Calculated properties

crystal, case, theory, remark, "minimum segregation energy over all sites, relative to a substitutional site in bulk Cu (negative if bound) [eV]"
fluorine at the Σ3 (111)[1-10] symmetric tilt grain boundary in fcc copper, Γ = 1/0.66 atoms/nm², r²SCAN, this method missed its lab check, 0.00